Calculated properties

We ran r2SCAN on ζ′-Au5Sn and found that its Im ε_inter at ħω = 3 eV is 8.5 and its Im ε_inter at ħω = 5 eV is 5.4. When TbPdGa (space group No. 62) is calculated with r2SCAN, the Im ε_inter at ħω = 3 eV is 9.1 and the Im ε_inter at ħω = 5 eV is 8.4. When La5As4Se (space group No. 71) is calculated with r2SCAN+rVV10, the Im ε_inter at ħω = 3 eV is 7.4 and the Im ε_inter at ħω = 5 eV is 7.3. We ran r2SCAN on SrAuGa2Sn (space group Imm2) and found that its Im ε_inter at ħω = 0.5 eV is 95, its Im ε_inter at ħω = 0.75 eV is 49, its Im ε_inter at ħω = 1 eV is 32, its Im ε_inter at ħω = 1.25 eV is 18, its Im ε_inter at ħω = 1.5 eV is 17 and its Im ε_inter at ħω = 2 eV is 18. When Ca2Mg (space group No. 139) is calculated with r2SCAN, the Im ε_inter at ħω = 0.5 eV is 38, the Im ε_inter at ħω = 0.75 eV is 25, the Im ε_inter at ħω = 1 eV is 21, the Im ε_inter at ħω = 1.25 eV is 12, the Im ε_inter at ħω = 1.5 eV is 7.1 and the Im ε_inter at ħω = 2 eV is 4.0. When kagome LuV6Sn6 is calculated with r2SCAN, the Im ε_inter at ħω = 3 eV is 14 and the Im ε_inter at ħω = 5 eV is 14. When Nb5Co (space group No. 65) is calculated with r2SCAN, the Im ε_inter at ħω = 0.5 eV is 114, the Im ε_inter at ħω = 0.75 eV is 65, the Im ε_inter at ħω = 1 eV is 50, the Im ε_inter at ħω = 1.25 eV is 39, the Im ε_inter at ħω = 1.5 eV is 35 and the Im ε_inter at ħω = 2 eV is 29. We ran r2SCAN on Ag4BrF3 (space group No. 65) and found that its Im ε_inter at ħω = 3 eV is 2.2 and its Im ε_inter at ħω = 5 eV is 3.4. When HfZrPd (space group No. 129) is calculated with r2SCAN, the Im ε_inter at ħω = 3 eV is 16 and the Im ε_inter at ħω = 5 eV is 11. We ran r2SCAN on Ca2La2Zn3 (space group No. 166) and found that its Im ε_inter at ħω = 3 eV is 6.2 and its Im ε_inter at ħω = 5 eV is 4.1. We ran r2SCAN on SrMg2Ir2 (space group No. 139) and found that its Im ε_inter at ħω = 3 eV is 14 and its Im ε_inter at ħω = 5 eV is 5.3. We ran r2SCAN on Ca5Ag5Zn2 (space group No. 12) and found that its Im ε_inter at ħω = 0.5 eV is 95, its Im ε_inter at ħω = 0.75 eV is 52, its Im ε_inter at ħω = 1 eV is 32, its Im ε_inter at ħω = 1.25 eV is 22, its Im ε_inter at ħω = 1.5 eV is 14 and its Im ε_inter at ħω = 2 eV is 8.6. We ran r2SCAN on Ti6TaIr5 (space group No. 65) and found that its Im ε_inter at ħω = 0.5 eV is 53, its Im ε_inter at ħω = 0.75 eV is 46, its Im ε_inter at ħω = 1 eV is 44, its Im ε_inter at ħω = 1.25 eV is 42, its Im ε_inter at ħω = 1.5 eV is 39 and its Im ε_inter at ħω = 2 eV is 34. When HfAlB4 (space group P6/mmm) is calculated with r2SCAN, the Im ε_inter at ħω = 0.5 eV is 7.9, the Im ε_inter at ħω = 0.75 eV is 9.0, the Im ε_inter at ħω = 1 eV is 11, the Im ε_inter at ħω = 1.25 eV is 14, the Im ε_inter at ħω = 1.5 eV is 18 and the Im ε_inter at ħω = 2 eV is 11. We ran r2SCAN on Y5Cu4Zn (space group No. 123) and found that its Im ε_inter at ħω = 0.5 eV is 58, its Im ε_inter at ħω = 0.75 eV is 54, its Im ε_inter at ħω = 1 eV is 30, its Im ε_inter at ħω = 1.25 eV is 16, its Im ε_inter at ħω = 1.5 eV is 9.0 and its Im ε_inter at ħω = 2 eV is 7.8. We ran r2SCAN on BaCaRh2N2 (space group No. 115) and found that its Im ε_inter at ħω = 0.5 eV is 26, its Im ε_inter at ħω = 0.75 eV is 27, its Im ε_inter at ħω = 1 eV is 12, its Im ε_inter at ħω = 1.25 eV is 8.9, its Im ε_inter at ħω = 1.5 eV is 6.7 and its Im ε_inter at ħω = 2 eV is 4.1. When BaCuZnP2 (space group No. 12) is calculated with r2SCAN, the Im ε_inter at ħω = 3 eV is 9.0 and the Im ε_inter at ħω = 5 eV is 10. When ScRhGa4 (space group No. 63) is calculated with r2SCAN, the Im ε_inter at ħω = 3 eV is 18 and the Im ε_inter at ħω = 5 eV is 8.5. When Mg3Ni4Ga2 (space group No. 12) is calculated with r2SCAN, the Im ε_inter at ħω = 0.5 eV is 83, the Im ε_inter at ħω = 0.75 eV is 38, the Im ε_inter at ħω = 1 eV is 24, the Im ε_inter at ħω = 1.25 eV is 19, the Im ε_inter at ħω = 1.5 eV is 16 and the Im ε_inter at ħω = 2 eV is 13. We ran r2SCAN on Ag2Zn5Ga5 (space group No. 12) and found that its Im ε_inter at ħω = 0.5 eV is 165, its Im ε_inter at ħω = 0.75 eV is 103, its Im ε_inter at ħω = 1 eV is 64, its Im ε_inter at ħω = 1.25 eV is 55, its Im ε_inter at ħω = 1.5 eV is 48 and its Im ε_inter at ħω = 2 eV is 26. We ran r2SCAN on SrIrCu2 (space group R-3m) and found that its Im ε_inter at ħω = 0.5 eV is 15, its Im ε_inter at ħω = 0.75 eV is 16, its Im ε_inter at ħω = 1 eV is 27, its Im ε_inter at ħω = 1.25 eV is 23, its Im ε_inter at ħω = 1.5 eV is 19 and its Im ε_inter at ħω = 2 eV is 16. When YbFe4Al8 (space group No. 139) is calculated with r2SCAN, the Im ε_inter at ħω = 0.5 eV is 73, the Im ε_inter at ħω = 0.75 eV is 38, the Im ε_inter at ħω = 1 eV is 32, the Im ε_inter at ħω = 1.25 eV is 29, the Im ε_inter at ħω = 1.5 eV is 23 and the Im ε_inter at ħω = 2 eV is 15. When CaMgPt2Si2 (space group No. 164) is calculated with r2SCAN, the Im ε_inter at ħω = 0.5 eV is 18, the Im ε_inter at ħω = 0.75 eV is 25, the Im ε_inter at ħω = 1 eV is 15, the Im ε_inter at ħω = 1.25 eV is 16, the Im ε_inter at ħω = 1.5 eV is 14 and the Im ε_inter at ħω = 2 eV is 8.0. When CoNi2Pt (space group I-4m2) is calculated with r2SCAN, the Im ε_inter at ħω = 0.5 eV is 88, the Im ε_inter at ħω = 0.75 eV is 53, the Im ε_inter at ħω = 1 eV is 36, the Im ε_inter at ħω = 1.25 eV is 32, the Im ε_inter at ħω = 1.5 eV is 34 and the Im ε_inter at ħω = 2 eV is 30. When Pd2Au6Sn (space group No. 136) is calculated with r2SCAN, the Im ε_inter at ħω = 0.5 eV is 138, the Im ε_inter at ħω = 0.75 eV is 64, the Im ε_inter at ħω = 1 eV is 31, the Im ε_inter at ħω = 1.25 eV is 16, the Im ε_inter at ħω = 1.5 eV is 13 and the Im ε_inter at ħω = 2 eV is 10. We ran r2SCAN on BaRhIrZn (space group R3m) and found that its Im ε_inter at ħω = 0.5 eV is 23, its Im ε_inter at ħω = 0.75 eV is 22, its Im ε_inter at ħω = 1 eV is 16, its Im ε_inter at ħω = 1.25 eV is 16, its Im ε_inter at ħω = 1.5 eV is 15 and its Im ε_inter at ħω = 2 eV is 15. When Sc4Ni2CuZn (space group No. 166) is calculated with r2SCAN, the Im ε_inter at ħω = 3 eV is 9.5 and the Im ε_inter at ħω = 5 eV is 6.9. We ran r2SCAN on LaNiZn4 (space group No. 187) and found that its Im ε_inter at ħω = 0.5 eV is 102, its Im ε_inter at ħω = 0.75 eV is 53, its Im ε_inter at ħω = 1 eV is 29, its Im ε_inter at ħω = 1.25 eV is 22, its Im ε_inter at ħω = 1.5 eV is 18 and its Im ε_inter at ħω = 2 eV is 16. We ran r2SCAN on Zr2Au3 (space group No. 129) and found that its Im ε_inter at ħω = 0.5 eV is 46, its Im ε_inter at ħω = 0.75 eV is 29, its Im ε_inter at ħω = 1 eV is 21, its Im ε_inter at ħω = 1.25 eV is 22, its Im ε_inter at ħω = 1.5 eV is 21 and its Im ε_inter at ħω = 2 eV is 24. We ran r2SCAN on Y2ScZn2 (space group No. 71) and found that its Im ε_inter at ħω = 0.5 eV is 57, its Im ε_inter at ħω = 0.75 eV is 39, its Im ε_inter at ħω = 1 eV is 28, its Im ε_inter at ħω = 1.25 eV is 23, its Im ε_inter at ħω = 1.5 eV is 16 and its Im ε_inter at ħω = 2 eV is 12. We ran r2SCAN on LaMg2Cu9 (space group No. 194) and found that its Im ε_inter at ħω = 0.5 eV is 162, its Im ε_inter at ħω = 0.75 eV is 85, its Im ε_inter at ħω = 1 eV is 48, its Im ε_inter at ħω = 1.25 eV is 29, its Im ε_inter at ħω = 1.5 eV is 17 and its Im ε_inter at ħω = 2 eV is 9.7. We ran r2SCAN on YAuGa5 (space group No. 123) and found that its Im ε_inter at ħω = 0.5 eV is 83, its Im ε_inter at ħω = 0.75 eV is 57, its Im ε_inter at ħω = 1 eV is 46, its Im ε_inter at ħω = 1.25 eV is 34, its Im ε_inter at ħω = 1.5 eV is 28 and its Im ε_inter at ħω = 2 eV is 30.